Relaxed structures from a DFT study of Bi at the Σ3 (111)[1-10] symmetric tilt grain boundary in bcc Mo

They can include metastable forms and reference structures, such as a clean host or a free molecule. Learned potentials proposed many of the starting structures, and made any amorphous part.

A slab (BiMo119), relaxed in r2SCAN with the first 20 atoms held:
120
Lattice="8.9117 0 0 4.4559 7.7178 0 0 0 39.11" pbc="T T F"
Mo 5.629 3.098 18.113
Mo 10.085 3.098 18.113
Mo 7.857 6.957 18.113
Mo 12.313 6.957 18.113
Mo 1.177 0.522 18.783
Mo 5.633 0.522 18.783
Mo 3.405 4.381 18.783
Mo 7.861 4.381 18.783
Mo 3.335 1.945 20.019
Mo 7.791 1.945 20.019
Mo 5.563 5.804 20.019
Mo 10.019 5.804 20.019
Mo 1.04 0.786 21.205
Mo 5.496 0.786 21.205
Mo 3.268 4.644 21.205
Mo 7.724 4.644 21.205
Mo 5.498 3.351 21.928
Mo 9.954 3.351 21.928
Mo 7.726 7.21 21.928
Mo 12.182 7.21 21.928
Mo 3.406 1.802 6.501
Mo 7.862 1.802 6.501
Mo 5.634 5.661 6.502
Mo 10.09 5.661 6.501
Mo 5.634 3.093 7.222
Mo 10.09 3.093 7.222
Mo 7.862 6.952 7.222
Mo 12.318 6.952 7.222
Mo 1.178 0.519 7.931
Mo 5.634 0.519 7.931
Mo 3.406 4.378 7.931
Mo 7.862 4.378 7.931
Mo 3.406 1.807 8.953
Mo 7.862 1.807 8.953
Mo 5.634 5.665 8.953
Mo 10.09 5.666 8.953
Mo 5.634 3.092 9.841
Mo 10.09 3.092 9.841
Mo 7.862 6.951 9.841
Mo 12.318 6.951 9.841
Mo 1.178 0.521 10.788
Mo 5.634 0.521 10.788
Mo 3.406 4.38 10.788
Mo 7.862 4.38 10.788
Mo 3.406 1.808 11.69
Mo 7.862 1.808 11.69
Mo 5.634 5.667 11.69
Mo 10.09 5.667 11.69
Mo 5.635 3.091 12.614
Mo 10.09 3.091 12.614
Mo 7.862 6.95 12.614
Mo 12.318 6.95 12.614
Mo 1.179 0.518 13.509
Mo 5.635 0.518 13.509
Mo 3.407 4.377 13.509
Mo 7.863 4.377 13.509
Mo 3.407 1.803 14.42
Mo 7.863 1.803 14.42
Mo 5.635 5.661 14.42
Mo 10.091 5.662 14.42
Mo 5.635 3.091 15.319
Mo 10.091 3.091 15.32
Mo 7.863 6.95 15.32
Mo 12.319 6.95 15.32
Mo 1.176 0.525 16.221
Mo 5.632 0.525 16.221
Mo 3.404 4.384 16.221
Mo 7.86 4.384 16.221
Mo 3.407 1.802 17.153
Mo 7.863 1.802 17.153
Mo 5.635 5.661 17.153
Mo 10.091 5.661 17.153
Mo 3.263 2.072 22.862
Mo 7.724 2.072 22.862
Mo 5.494 5.936 22.864
Mo 9.95 5.933 22.864
Mo 1.041 0.782 23.798
Mo 5.498 0.779 23.793
Mo 3.268 4.641 23.793
Mo 7.727 4.641 23.793
Mo 5.494 3.358 24.669
Mo 9.95 3.356 24.683
Mo 7.719 7.219 24.683
Mo 12.18 7.22 24.683
Mo 3.273 2.075 25.58
Mo 7.715 2.075 25.58
Mo 5.494 5.922 25.58
Mo 9.95 5.93 25.585
Mo 1.039 0.784 26.506
Mo 5.495 0.788 26.498
Mo 3.269 4.641 26.497
Mo 7.72 4.641 26.497
Mo 5.495 3.357 27.416
Mo 9.951 3.354 27.403
Mo 7.72 7.218 27.404
Mo 12.182 7.218 27.403
Mo 3.275 2.076 28.341
Mo 7.714 2.076 28.341
Mo 5.494 5.921 28.34
Mo 9.951 5.931 28.327
Mo 5.495 0.771 29.244
Mo 3.255 4.649 29.242
Mo 7.734 4.649 29.242
Mo 1.039 0.784 29.259
Mo 9.951 3.337 30.16
Mo 5.495 3.356 30.152
Mo 7.704 7.225 30.158
Mo 12.197 7.225 30.158
Mo 3.278 2.073 31.105
Mo 7.712 2.073 31.105
Mo 5.495 5.913 31.107
Mo 9.951 5.929 31.055
Mo 5.495 0.707 31.848
Mo 3.203 4.678 31.845
Mo 7.786 4.678 31.846
Mo 1.039 0.786 31.884
Mo 9.951 3.342 32.627
Mo 7.71 7.219 32.626
Mo 12.192 7.218 32.626
Bi 5.495 3.356 33.159

A slab (BiMo119), relaxed in r2SCAN with the first 20 atoms held:
120
Lattice="8.9117 0 0 4.4559 7.7178 0 0 0 39.11" pbc="T T F"
Mo 5.629 3.098 18.113
Mo 10.085 3.098 18.113
Mo 7.857 6.957 18.113
Mo 12.313 6.957 18.113
Mo 1.177 0.522 18.783
Mo 5.633 0.522 18.783
Mo 3.405 4.381 18.783
Mo 7.861 4.381 18.783
Mo 3.335 1.945 20.019
Mo 7.791 1.945 20.019
Mo 5.563 5.804 20.019
Mo 10.019 5.804 20.019
Mo 1.04 0.786 21.205
Mo 5.496 0.786 21.205
Mo 3.268 4.644 21.205
Mo 7.724 4.644 21.205
Mo 5.498 3.351 21.928
Mo 9.954 3.351 21.928
Mo 7.726 7.21 21.928
Mo 12.182 7.21 21.928
Mo 7.862 1.751 6.504
Mo 5.584 5.693 6.506
Mo 10.139 5.693 6.506
Mo 12.318 6.957 7.243
Mo 5.684 3.122 7.275
Mo 10.039 3.122 7.275
Mo 7.862 6.898 7.272
Mo 1.199 0.533 8.037
Mo 5.613 0.533 8.037
Mo 3.406 4.362 8.036
Mo 7.862 4.383 8.023
Mo 3.406 1.809 8.819
Mo 7.862 1.779 8.951
Mo 5.609 5.682 8.952
Mo 10.115 5.682 8.952
Mo 5.645 3.1 9.843
Mo 10.079 3.1 9.844
Mo 7.862 6.941 9.842
Mo 12.318 6.953 9.878
Mo 1.191 0.529 10.777
Mo 5.621 0.529 10.777
Mo 3.406 4.365 10.778
Mo 7.862 4.381 10.78
Mo 3.406 1.807 11.655
Mo 7.862 1.809 11.705
Mo 5.634 5.667 11.705
Mo 10.09 5.667 11.705
Mo 5.635 3.092 12.612
Mo 10.09 3.092 12.613
Mo 7.862 6.95 12.612
Mo 12.318 6.95 12.605
Mo 1.19 0.524 13.512
Mo 5.623 0.524 13.512
Mo 3.406 4.364 13.513
Mo 7.862 4.377 13.513
Mo 3.407 1.802 14.429
Mo 7.863 1.798 14.423
Mo 5.632 5.662 14.423
Mo 10.093 5.663 14.423
Mo 5.637 3.09 15.326
Mo 10.09 3.09 15.326
Mo 7.863 6.946 15.325
Mo 12.319 6.948 15.323
Mo 1.174 0.523 16.219
Mo 5.633 0.523 16.219
Mo 3.404 4.385 16.218
Mo 7.86 4.382 16.218
Mo 3.407 1.801 17.148
Mo 7.863 1.8 17.155
Mo 5.634 5.661 17.155
Mo 10.092 5.661 17.155
Mo 3.266 2.073 22.868
Mo 7.722 2.074 22.866
Mo 5.494 5.932 22.865
Mo 9.95 5.931 22.866
Mo 1.041 0.781 23.797
Mo 5.499 0.781 23.797
Mo 3.27 4.642 23.797
Mo 7.726 4.641 23.795
Mo 5.495 3.36 24.684
Mo 9.949 3.359 24.684
Mo 7.722 7.216 24.684
Mo 12.178 7.218 24.685
Mo 3.267 2.071 25.579
Mo 7.722 2.072 25.586
Mo 5.495 5.929 25.586
Mo 9.95 5.929 25.586
Mo 1.036 0.782 26.497
Mo 5.498 0.782 26.497
Mo 3.267 4.647 26.497
Mo 7.723 4.642 26.496
Mo 5.492 3.355 27.412
Mo 9.955 3.355 27.412
Mo 7.723 7.221 27.411
Mo 12.179 7.217 27.415
Mo 3.267 2.071 28.306
Mo 7.723 2.067 28.329
Mo 5.491 5.933 28.329
Mo 9.956 5.933 28.329
Mo 7.723 4.642 29.242
Mo 1.033 0.779 29.261
Mo 5.502 0.779 29.261
Mo 3.267 4.649 29.262
Mo 5.499 3.358 30.143
Mo 9.948 3.358 30.143
Mo 7.723 7.21 30.143
Mo 12.18 7.214 30.19
Mo 3.268 2.067 31.026
Mo 7.724 2.069 31.152
Mo 5.494 5.925 31.152
Mo 9.953 5.925 31.152
Mo 1.047 0.786 31.927
Mo 5.489 0.786 31.927
Mo 3.268 4.633 31.93
Mo 7.723 4.641 31.858
Mo 5.539 3.375 32.618
Mo 9.908 3.376 32.618
Mo 7.724 7.162 32.617
Mo 12.179 7.212 32.644
Bi 3.265 2.069 34.017

A slab (BiMo119), relaxed in r2SCAN with the first 20 atoms held:
120
Lattice="8.9117 0 0 4.4559 7.7178 0 0 0 39.11" pbc="T T F"
Mo 5.629 3.098 18.113
Mo 10.085 3.098 18.113
Mo 7.857 6.957 18.113
Mo 12.313 6.957 18.113
Mo 1.177 0.522 18.783
Mo 5.633 0.522 18.783
Mo 3.405 4.381 18.783
Mo 7.861 4.381 18.783
Mo 3.335 1.945 20.019
Mo 7.791 1.945 20.019
Mo 5.563 5.804 20.019
Mo 10.019 5.804 20.019
Mo 1.04 0.786 21.205
Mo 5.496 0.786 21.205
Mo 3.268 4.644 21.205
Mo 7.724 4.644 21.205
Mo 5.498 3.351 21.928
Mo 9.954 3.351 21.928
Mo 7.726 7.21 21.928
Mo 12.182 7.21 21.928
Bi 3.405 1.797 5.939
Mo 7.86 1.788 6.483
Mo 5.619 5.662 6.483
Mo 10.101 5.662 6.483
Mo 12.316 6.948 7.223
Mo 5.691 3.12 7.262
Mo 10.029 3.12 7.262
Mo 7.86 6.873 7.261
Mo 1.189 0.518 7.998
Mo 5.619 0.518 7.998
Mo 3.404 4.357 7.997
Mo 7.86 4.373 8.046
Mo 7.86 1.782 8.945
Mo 5.615 5.668 8.946
Mo 10.106 5.668 8.946
Mo 3.404 1.8 8.952
Mo 12.316 6.946 9.845
Mo 5.644 3.093 9.864
Mo 10.076 3.093 9.864
Mo 7.86 6.931 9.862
Mo 1.184 0.519 10.771
Mo 5.625 0.519 10.771
Mo 3.405 4.364 10.772
Mo 7.86 4.374 10.786
Mo 3.405 1.8 11.685
Mo 7.86 1.799 11.702
Mo 5.63 5.662 11.701
Mo 10.091 5.662 11.701
Mo 5.631 3.085 12.612
Mo 10.091 3.085 12.611
Mo 7.861 6.948 12.611
Mo 12.317 6.945 12.601
Mo 1.185 0.518 13.517
Mo 5.626 0.518 13.517
Mo 3.405 4.364 13.517
Mo 7.861 4.372 13.515
Mo 3.406 1.798 14.434
Mo 7.862 1.795 14.423
Mo 5.632 5.659 14.423
Mo 10.092 5.659 14.423
Mo 5.636 3.088 15.329
Mo 10.088 3.088 15.329
Mo 7.862 6.943 15.328
Mo 12.318 6.945 15.326
Mo 1.173 0.52 16.221
Mo 5.634 0.52 16.221
Mo 3.403 4.384 16.22
Mo 7.859 4.38 16.221
Mo 3.407 1.799 17.149
Mo 7.862 1.8 17.156
Mo 5.634 5.66 17.157
Mo 10.091 5.66 17.157
Mo 3.266 2.073 22.868
Mo 7.722 2.072 22.867
Mo 5.494 5.931 22.866
Mo 9.95 5.931 22.866
Mo 1.042 0.781 23.799
Mo 5.498 0.781 23.799
Mo 3.27 4.64 23.799
Mo 7.725 4.64 23.8
Mo 5.494 3.357 24.685
Mo 9.95 3.357 24.685
Mo 7.722 7.216 24.685
Mo 12.178 7.216 24.684
Mo 3.266 2.069 25.587
Mo 7.722 2.069 25.587
Mo 5.494 5.928 25.587
Mo 9.95 5.928 25.587
Mo 1.039 0.781 26.495
Mo 5.495 0.781 26.494
Mo 3.267 4.64 26.495
Mo 7.723 4.64 26.494
Mo 5.495 3.355 27.411
Mo 9.951 3.355 27.411
Mo 7.723 7.214 27.411
Mo 12.179 7.214 27.411
Mo 3.267 2.069 28.325
Mo 7.722 2.069 28.325
Mo 5.495 5.928 28.325
Mo 9.95 5.928 28.325
Mo 1.039 0.78 29.26
Mo 5.495 0.78 29.26
Mo 3.267 4.639 29.26
Mo 7.723 4.638 29.26
Mo 5.495 3.353 30.153
Mo 9.951 3.353 30.153
Mo 7.723 7.211 30.153
Mo 12.179 7.211 30.153
Mo 3.267 2.063 31.159
Mo 7.723 2.063 31.159
Mo 5.495 5.922 31.159
Mo 9.951 5.922 31.159
Mo 1.039 0.779 31.883
Mo 5.495 0.779 31.882
Mo 3.267 4.638 31.882
Mo 7.723 4.638 31.882
Mo 5.495 3.346 32.607
Mo 9.951 3.346 32.607
Mo 7.723 7.205 32.607
Mo 12.179 7.205 32.607
